LAK on r2SCAN geometries predicts that a Ga atom (bonded to 4 O; 3.30 Å from the defect) at an O vacancy (charge 0; the missing O was bonded to 3 In and 1 Ga; nearest metals In at 1.8 Å, In at 2.0 Å, In at 2.2 Å, Ga at 2.4 Å and Ga at 3.3 Å) in amorphous InGaZnO4 (remark: such values missed their lab check; a learned potential made the glass) has a quadrupole coupling C_Q of ⁷¹Ga of 20.3 MHz.
LAK on r2SCAN geometries predicts that a Ga atom (neighbours O at 1.86, 1.87, 1.89, 2.07 and 2.21 Å; nearest metal Ga at 2.72 Å; 3.47 Å from the defect) at interstitial H (charge +1; as a hydroxyl; nearest metals Ga at 2.3 Å, Ga at 2.6 Å, Ga at 2.6 Å, Ga at 2.7 Å and Ga at 2.9 Å) in amorphous indium gallium oxide with an atomic In:Ga ratio of 1:5 (remark: such values missed their lab check; a learned potential made the glass) has a quadrupole coupling C_Q of ⁷¹Ga of 25.1 MHz and a field-gradient asymmetry η of 0.74.
HSE06 on r2SCAN geometries predicts that a Ga atom (bonded to 4 O; 3.43 Å from the defect) at an O vacancy holding one H (charge +1; as H on metal; the missing O was bonded to 3 Ga; nearest metals Ga at 1.8 Å, Ga at 2.2 Å, Ga at 2.4 Å, Ga at 3.3 Å and Ga at 3.5 Å) in amorphous Ga-Zn oxide (Ga:Zn = 5:1) (remark: such values missed their lab check; a learned potential made the glass) has a quadrupole coupling C_Q of ⁷¹Ga of 21.4 MHz.
LAK on r2SCAN geometries predicts that a Ga atom (bonded to 4 O; 2.78 Å from the defect) at an O vacancy holding one H (charge +1; as H on metal; the missing O was bonded to 1 In and 3 Ga; nearest metals Ga at 1.6 Å, Ga at 2.3 Å, In at 2.4 Å, Ga at 2.5 Å and Ga at 3.1 Å) in amorphous indium gallium zinc oxide with an atomic ratio of In:Ga:Zn = 1:3:2 (remark: such values missed their lab check; a learned potential made the glass) has a quadrupole coupling C_Q of ⁷¹Ga of 14.2 MHz.
LAK on r2SCAN geometries predicts that a Ga atom (bonded to 4 O; 3.82 Å from the defect) at interstitial H (charge -1; as a hydroxyl; nearest metals Ga at 2.4 Å, Ga at 2.4 Å, Ga at 2.8 Å, Ga at 3.0 Å and Ga at 3.3 Å) in amorphous Ga2O3 (remark: such values missed their lab check; a learned potential made the glass; metals trap two of the electrons, and in HSE06 such forms are almost never as stable as charge +1; includes a lasting rearrangement of the glass) has a quadrupole coupling C_Q of ⁷¹Ga of -21.0 MHz.
HSE06 on r2SCAN geometries gives a Ga atom (with a share of the trapped electrons; neighbours O at 1.86, 1.90 and 1.96 Å; nearest metal In at 2.72 Å; 3.88 Å from the defect) at interstitial H (charge -1; as a hydroxyl; nearest metals Zn at 2.4 Å, In at 2.5 Å, In at 2.5 Å, In at 2.6 Å and In at 2.9 Å) in amorphous indium gallium zinc oxide with an atomic ratio of In:Ga:Zn = 2:3:1 (remark: such values missed their lab check; a learned potential made the glass; metals trap two of the electrons, and in HSE06 such forms are almost never as stable as charge +1; includes a lasting rearrangement of the glass) a quadrupole coupling C_Q of ⁷¹Ga of -16.7 MHz and a field-gradient asymmetry η of 0.75.
DFT-r2SCAN gives a Ga atom (with a share of the trapped electrons; neighbours O at 1.88, 1.92 and 1.96 Å; nearest metal In at 2.78 Å; 1.61 Å from the defect) at an O vacancy (charge 0; the missing O was bonded to 2 In and 1 Ga; nearest metals Ga at 1.6 Å, In at 2.0 Å, In at 2.6 Å, In at 2.9 Å and In at 3.7 Å) in amorphous In-Ga oxide (In:Ga = 3:1) (remark: such values missed their lab check; a learned potential made the glass) a quadrupole coupling C_Q of ⁷¹Ga of -21.6 MHz and a field-gradient asymmetry η of 0.51.
DFT-r2SCAN predicts that a Ga atom (bonded to 4 O at 1.80 to 1.87 Å) (the higher in coupling of 2 such) in amorphous gallium zinc oxide with an atomic Ga:Zn ratio of 1:5 (non-defective cell, melt-quench realization 1) (remark: such values missed their lab check; a learned potential made the glass) has a quadrupole coupling C_Q of ⁷¹Ga of 15.9 MHz and a field-gradient asymmetry η of 0.22.
LAK on r2SCAN geometries gives a Ga atom (bonded to 4 O; 2.40 Å from the defect) at an O vacancy holding two H (charge +2; as one H on metal and a hydroxyl; the missing O was bonded to 2 Ga and 1 Zn; nearest metals Ga at 1.8 Å, Ga at 1.9 Å, Zn at 2.1 Å, Ga at 2.5 Å and Ga at 3.7 Å) in amorphous indium gallium zinc oxide with an atomic ratio of In:Ga:Zn = 2:1:1 (remark: such values missed their lab check; a learned potential made the glass) a quadrupole coupling C_Q of ⁷¹Ga of -11.1 MHz.